DFT results

The (001) surface of Na3NbSe4 (I-43m) (14.7 Å film) was studied in r2SCAN meta-GGA, where its surface energy equals 0.22 J/m².
Within PET-MAD-S 1.6 (machine-learned potential), the (101̄0) Mg₆Pt₂Ag surface (P3̄m1, #164) (4.0 Å thick layer) is found to have a surface energy of 0.95 J/m².
the (112̄0) PtCu₂Al₂ surface (P3m1, #156) (6.1 Å thick layer) was studied in DFT (PBEsol), where its surface energy equals 1.49 J/m².
Within PBEsol+SOC, the (0001) FeCu₂Al₄ surface (R3̄m, #166) (6.6 Å thick layer) is found to have a surface energy of 1.60 J/m².
The (11-20) surface of NaZr2AsTe2 (R-3m) (4.0 Å film) was studied in r²SCAN+SOC (remark: doubtful: it includes the strain energy of another functional's geometry), where its surface energy equals 0.58 J/m².
Within DFT-LDA, the (100) LaNb₂Al₄ surface (I4/mmm, #139) (14.0 Å thick layer) (remark: doubtful: it includes the strain energy of another functional's geometry) is found to have a surface energy of 1.74 J/m².
the (001) Rb₂VSe₅ surface (C2, #5) (9.8 Å thick layer) was studied in HSE06 hybrid DFT (remark: not the ground state; doubtful: the cell isn't fully relaxed), where its surface energy equals 0.37 J/m².
Within r²SCAN+SOC, the (110) tantalum diarsenide surface (I4/mmm, #139) (9.6 Å thick layer) (remark: doubtful: it includes the strain energy of another functional's geometry) is found to have a surface energy of 0.62 J/m².
Within r2SCAN meta-GGA, the (010) surface of Ag2SbTe2Se (Cmc21) (10.8 Å film) is found to have a surface energy of 0.13 J/m².
Within r2SCAN meta-GGA, the (001) Sc₅Co₂ surface (C2/c, #15) (6.3 Å thick layer) is found to have a surface energy of 1.46 J/m².
the (100) Ag₂SiS₃ surface (Cmc2₁, #36) (17.1 Å thick layer) was studied in r2SCAN meta-GGA, where its surface energy equals 0.16 J/m².
the (101̄0) InGeO₃ surface (P3̄1m, #162) (9.2 Å thick layer) was studied in SevenNet-0 (machine-learned potential), where its surface energy equals 0.84 J/m².
Within PET-MAD-S 1.6 (machine-learned potential), the (010) Zr₃Ti₂N₅ surface (Immm, #71) (4.4 Å thick layer) is found to have a surface energy of 1.50 J/m².
the (0001) Pt₇Ag₂ surface (P3̄1m, #162) (20.7 Å thick layer) was studied in HSEsol (remark: doubtful: it includes the strain energy of another functional's geometry), where its surface energy equals 1.56 J/m².
Within DFT (PBEsol), the (110) LaPtAs surface (I4₁md, #109) (5.9 Å thick layer) is found to have a surface energy of 1.02 J/m².
the (110) Pd₈Zn₂Sb surface (C2/m, #12) (7.7 Å thick layer) was studied in PET-OMat-S (machine-learned potential), where its surface energy equals 1.34 J/m².
Within MEAM (force field), the (101̄1) CoPd surface (R3̄m, #166) (9.1 Å thick layer) is found to have a surface energy of 1.91 J/m².
the (010) Pd₃Te₂ surface (Ibam, #72) (21.9 Å thick layer) was studied in r²SCAN+SOC (remark: doubtful: it includes the strain energy of another functional's geometry), where its surface energy equals 0.39 J/m².
Within HSE06 hybrid DFT, the (010) surface of Fe2CoNi3 (Cmmm) (20.9 Å film) (remark: doubtful: it includes the strain energy of another functional's geometry) is found to have a surface energy of 2.33 J/m².
the (100) BaFeRhAs₂ surface (I4̄m2, #119) (6.0 Å thick layer) was studied in SevenNet-0 (machine-learned potential), where its surface energy equals 0.86 J/m².
the (100) RuCo₂Ni₂ surface (C2/m, #12) (3.6 Å thick layer) was studied in SevenNet-0 (machine-learned potential), where its surface energy equals 2.07 J/m².
the (110) Nb₅Mo₃ surface (P4/mmm, #123) (9.1 Å thick layer) was studied in HSE06 hybrid DFT (remark: doubtful: it includes the strain energy of another functional's geometry), where its surface energy equals 2.62 J/m².
the (101) RhNi₄ surface (I4/m, #87) (9.0 Å thick layer) was studied in HSE06 hybrid DFT (remark: doubtful: it includes the strain energy of another functional's geometry), where its surface energy equals 1.63 J/m².
Within r2SCAN meta-GGA, the (100) LaPt₃Sb surface (I4mm, #107) (10.4 Å thick layer) is found to have a surface energy of 1.05 J/m².
the (100) BaNbRhAs₂ surface (I4̄m2, #119) (12.2 Å thick layer) was studied in WC (remark: doubtful: it includes the strain energy of another functional's geometry), where its surface energy equals 1.31 J/m².
The (110) surface of InGeI3 (Cmcm) (16.5 Å film) was studied in vdW-DF3-opt1 (remark: doubtful: it includes the strain energy of another functional's geometry), where its surface energy equals 0.26 J/m².
the (010) ZrVS₄ surface (Pc, #7) (12.0 Å thick layer) was studied in HSE06 hybrid DFT (remark: doubtful: it includes the strain energy of another functional's geometry), where its surface energy equals 0.84 J/m².
Within DFT (PBEsol), the (110) surface of wolframite-type ScTaO4 (P2/c) (7.3 Å film) is found to have a surface energy of 1.39 J/m².
Within HSE06 hybrid DFT, the (112̄0) LuCuSi surface (P6₃/mmc, #194) (8.1 Å thick layer) (remark: doubtful: it includes the strain energy of another functional's geometry) is found to have a surface energy of 1.70 J/m².
The (110) surface of Ti3Te4 (C2/m) (7.1 Å film) was studied in HSE06 hybrid DFT (remark: doubtful: it includes the strain energy of another functional's geometry), where its surface energy equals 0.65 J/m².
Within r²SCAN+SOC, the (010) Pd₃Au₄ surface (Immm, #71) (3.9 Å thick layer) (remark: doubtful: it includes the strain energy of another functional's geometry) is found to have a surface energy of 1.53 J/m².
Within r2SCAN meta-GGA, the (010) WSi₃C₄ surface (Cm, #8) (6.2 Å thick layer) is found to have a surface energy of 2.15 J/m².